Mg5Se2Te3 (R3m)
functional: MACE-MPA-0+D3(BJ) (machine-learned potential)
incompressibility: 48 GPa

Ag2SnCdCl6 (silver tin cadmium chloride) (R3)
functional: MACE-MPA-0 (machine-learned potential)
incompressibility: 38 GPa

Zn2La2AsSbO2 (P4mm)
functional: MACE-MPA-0 (machine-learned potential)
incompressibility: 69 GPa

TaIrAl intermetallic (I4mm)
functional: HSE06 hybrid DFT
incompressibility: 228 GPa

LaPdPb2Si (lanthanum palladium lead silicide) (I4mm)
functional: PET-MAD-S 1.6 (machine-learned potential)
incompressibility: 75 GPa

NbFe2 intermetallic (I4/mmm)
functional: PET-OMat-S (machine-learned potential)
incompressibility: 167 GPa

ordered MgS0.2Te0.8 (I-4)
functional: DFT (PBEsol)
incompressibility: 40 GPa

In3PAsSb (P3m1)
functional: DFT (PBEsol)
incompressibility: 53 GPa

ordered Na0.5Li0.5GaSe2 (I-4)
functional: DFT (PBEsol)
incompressibility: 34 GPa

ordered SrSe0.25Te0.75 (Cmmm)
functional: r2SCAN meta-GGA
incompressibility: 37 GPa

PdRb2F2Cl2 (Pmm2)
functional: DFT (PBEsol)
incompressibility: 16 GPa

TaTi2MoP4 (tantalum titanium molybdenum phosphide) (Pmm2)
functional: PET-OMat-S (machine-learned potential)
incompressibility: 157 GPa

Ba2IrCu (R3m)
functional: DFT (PBEsol)
incompressibility: 24 GPa

TiZr2N (titanium zirconium nitride) (Immm)
functional: DFT (PBEsol)
incompressibility: 149 GPa

ZrPtGe (zirconium platinum germanide) (P-62m)
functional: DFT (PBEsol)
incompressibility: 184 GPa

ordered Hf0.5Zr2Ti0.5Sn (C2/m)
functional: DFT (PBEsol)
incompressibility: 112 GPa

ordered In0.5Ga0.5Y2P3 (Cm)
functional: MACE-MPA-0 (machine-learned potential)
remark: doubtful: the cell is unstable against strain in DFT
incompressibility: 60 GPa

Sn2Si3C3 (Pm)
functional: PET-OMat-S (machine-learned potential)
incompressibility: 86 GPa

LaIrSi (lanthanum iridium silicide) (P4/nmm)
functional: PET-OMat-S (machine-learned potential)
incompressibility: 77 GPa

BaAu2SiSe4 (I222)
functional: PET-OMat-S (machine-learned potential)
incompressibility: 26 GPa

WRbCs2O3F3 (R3)
functional: DFT (PBEsol)
incompressibility: 34 GPa

Sn2AgCuN2O2 (Pm)
functional: MACE-MPA-0 (machine-learned potential)
incompressibility: 46 GPa

AuCs4I2Cl (P2/m)
functional: SevenNet-l3i5+D3(BJ) (machine-learned potential)
incompressibility: 11 GPa

ordered Cs0.75K0.25H (Cmmm)
functional: DFT-LDA
incompressibility: 15 GPa

ordered PdGe0.5Si0.5 (Pmc21)
functional: DFT (PBEsol)
incompressibility: 157 GPa

ZrBa6Se5S3 (Fmm2)
functional: DFT (PBEsol)
incompressibility: 40 GPa

MgCdHg2S4 (I-42m)
functional: PET-OMAD-S (machine-learned potential)
incompressibility: 58 GPa

ordered Sn0.5Ge0.5Se0.5Te0.5 (P21/m)
functional: DFT-LDA
incompressibility: 35 GPa

SnSi5 (I-4m2)
functional: DFT (PBEsol)
incompressibility: 82 GPa

NiWSe4 (nickel tungsten selenide) (P2/c)
functional: DFT (PBEsol)
incompressibility: 104 GPa

BeZn2CdS4 (beryllium zinc cadmium sulfide) (P-42m)
functional: DFT (PBEsol)
incompressibility: 78 GPa

Cd5MgS4Te2 (P1)
functional: DFT (PBEsol)
incompressibility: 52 GPa